formula, space group, case, method, remark, result
Ca₂CuFeO₃S, -, "(100) film, roughly 8 Å in thickness, outermost Fe sites occupied by Al", DFT (PBEsol), -, D(E) averaged from about 0.2 eV below to about 0.2 eV above EF 0.189 states/eV per atom; spin polarization near EF -60.24 %; max. atomic spin moment ms 2.876 μ_B
CaLaAgSe₃, P2₁/m, "(001) surface, 17.9 Å slab", OFR2, -, electron affinity χ 3.8 eV
RaI₃Br, P1, -, SCAN+rVV10, doubtful: it includes the strain energy of another functional's geometry, heat of formation -1.6 eV/atom
VWRu, P4/nmm, "(100) surface, 7.6 Å slab", r2SCAN meta-GGA, -, D(E) averaged from about 0.2 eV below to about 0.2 eV above EF 0.904 states/eV per atom
Sr₅Ga₂, C2/c, "(001) surface, 8.1 Å slab", DFT-LDA, -, D(E) averaged from about 0.2 eV below to about 0.2 eV above EF 1.176 states/eV per atom
Ga₃AlP₂Sb₂, Amm2, "neutral V_Al, 32-atom supercell, referenced to the pure elements", rMS-RPBEl, doubtful: it includes the strain energy of another functional's geometry, formation enthalpy 2.5 eV
Ag₇In₆, R3̄m, "(101̄1) surface, 14.4 Å slab", MACE-MPA-0 (machine-learned potential), -, surface energy γ 0.5 J/m2
InGa₂BP₄, Pm, -, GFN1-xTB (tight binding), -, shear modulus (VRH average) 38.26 GPa; isotropic Young's modulus in the Voigt–Reuss–Hill (VRH) scheme 99.14 GPa; formation energy referenced to the Pmm2 phases of Ga₃BP₄ and In₃BP₄ -79.75 meV per atom; Hill-averaged Poisson ratio 0.295; empirical-model Hv 5.777 GPa; polycrystalline longitudinal elastic wave velocity vl 5.766 km s⁻¹
RbKCaH₄, I4mm, "neutral V_K, cell size N_atoms = 35", DFT (PBEsol), -, cell spin magnetic moment 0.999 μ_B; max. atomic spin moment ms 0.060 μ_B
CaLa2CrO6, R-3, -, N12, -, D(E) averaged from about 0.4 eV below to about 0.4 eV above EF 0.377 states/eV per atom; spin polarization near EF 100 %; max. atomic spin moment ms 1.867 μ_B
ZnAl₃, C2/m, "(010) surface, 7.0 Å slab", vdW-DF3-opt1, -, electron work function 4.2 eV
CsScS₂, R3m, "(112̄0) surface, 9.6 Å slab", r2SCAN meta-GGA, -, surface energy γ 0.4 J/m2
Hf2AsP, R3m, -, HSE06 hybrid DFT, -, D(E) averaged from about 0.4 eV below to about 0.4 eV above EF 0.136 states/eV per atom
VRu₃, P6₃/mmc, "(0001) surface, 6.3 Å slab", HSE06 hybrid DFT, doubtful: it includes the strain energy of another functional's geometry, surface energy γ 2.5 J/m2
LiAgHgSnS₃Te, P1, -, PET-OMAD-S+D3(BJ) (machine-learned potential), -, compression modulus 44 GPa
Mg2Rh3Si, Cmmm, "(010) surface, 19.0 Å film", optB88-vdW, -, electron work function 4.5 eV